First-principles data

Crystal; Symmetry; Method; V/N [Å³/atom]
V5Cr4; I4/mmm; PET-MAD-S 1.6 (machine-learned potential); 12.5
La2Ir6Zn; No. 164; r2SCAN; 18.5